Simulation summary

compound  symmetry  system  method  remark  calculated E_gap [eV]
Al7Ga2As9  P31m  -  HSE  -  2.06
GeSi2O6  C2  -  HSE  -  6.81
LaSiTe3  P21/c  -  HSE  -  2.03
GaSi3C3N  Amm2  -  G0W0 with spin-orbit coupling  -  2.65
CuAg2PO4  P1  -  DD-r²SCANH with spin-orbit coupling  -  2.18
Ti3Te2O12  P312  -  HSE  -  3.73
Pb2TlCl5  P21/c  -  HSE  -  4.19
Cu3PS4  P-43m  -  HSE  -  0.80
LiB4  I41/amd  -  r²SCAN  -  0.00
LaDy5Al6O18  Pmc21  start: HSE06  GW (G0W0 from HSE06)  4f levels left out  8.08
GaZnMgLiTe4  I-4  -  HSE06+D3  -  2.47
spinel Al2CdO4  -  -  r²SCAN+rVV10  -  3.40